First-principles data

formula  space group  system  theory  calculated band gap [eV]  experimental value
PbTe2 (001)  Pa-3  11.4 Å thick film  r²SCAN+rVV10  0.6  -
CsMnBiCl6 (11-20)  P312  3.4 Å thick film  HSE06  3.4  -
TaV2Pt  Ama2  -  r²SCAN  0.0  -
Mo3Se4Te2  Cm  -  HSE06  1.3  -
La2NiPtSn  Pm  -  vdW-DF-cx  0.0  -
Pb2Cd2SnSe5  R-3m  (100) surface, 10.7 Å film  HSE06  0.5  -
In2S3  Imm2  -  HSE06  1.9  In2S3 (β, I41/amd): band gap 2.1 eV (indirect)
CoCl3  C2/m  sheet, 1 layer  rVV10  1.2  -
Co2Ag3Cu  P3m1  -  PBEsol+DMFT  0.0  -
Mg2Cd2S3Se (010)  Cm  8.2 Å thick film  sX-LDA  2.9  -
PbTe3  P4/nmm  -  GGA-PBEsol  0.0  -
AgAuCl4  C2/c  2D sheet, thickness 1 layer  HISS+SOC  3.1  -